Task: estimate the r²SCAN on r²SCAN+rVV10 geometries result for a C atom (in C2H6NZr; bonded to 3 H and N; one of 2 alike) of the adsorbed product of the step O-H* + (O)2Zr(NMe2)2* → (O)3Zr(NMe2)* + HNMe2 (earlier: Zr(NMe2)4 binds at O-H and loses NMe2 as HNMe2, then the grafted group loses NMe2 as HNMe2 to another O-H) on OH-terminated amorphous SiO2 (4.1 OH nm⁻²) (θ = 0.69 nm⁻²) (remark: one small patch, and a learned potential made the glass; the surface is metastable, as it has a lower form; the product may have lower forms).
Answer: Bader charge of C (ground state) 0.40 e, Bader charge of C (with the core hole, counting its charge) -0.72 e and adsorbate's gain of Bader electrons with the core hole (which overstates the charge transfer) 0.15

Q: What does r²SCAN on r²SCAN+rVV10 geometries give for a C atom (bonded to O and 2 C, and to O of the surface) of intact adsorbed hexafluoroacetylacetone (enol) on hydroxylated monoclinic HfO2 (001) facet with 7.6 μ-OH groups per nm² (θ = 0.95 nm⁻²) (remark: at best metastable, as a reacted form is lower)?
A: The Bader charge of C (ground state) is 1.12 e, the Bader charge of C (with the core hole, counting its charge) is 0.00 e and the adsorbate's gain of Bader electrons with the core hole (which overstates the charge transfer) is 0.61.

Q: What does r²SCAN on r²SCAN+rVV10 geometries give for a C atom (in CH3; bonded to 3 H, and to Al of the surface) of reacted GaMe3 (split into C2H6Ga (on O) and CH3 (on Al)) on clean a-Al2O3 slab (θ = 0.90 nm⁻²) (remark: one small patch, and a learned potential made the glass; other products may be lower)?
A: The Bader charge of C (ground state) is -0.67 e, the Bader charge of C (with the core hole, counting its charge) is -1.35 e and the adsorbate's gain of Bader electrons with the core hole (which overstates the charge transfer) is 0.18.